{"compound": "monoclinic Zn2In4Se7S", "space_group": "Pm, #6", "method": "r2SCAN+D3(BJ)", "remark": "doubtful: it includes the strain energy of another functional's geometry", "ΔH_mix relative to ZnIn2S4 (R3m) and ZnIn2Se4 (R3m) [meV/atom]": 3.069}